Crystal; Symmetry; System; Theory; Density of states within about 0.4 eV of the Fermi level [states/eV per atom]
RuBi2O6; C2/m; Ge substituting for Bi (8-fold site), 1 in 8; DFT (PBEsol); 0.362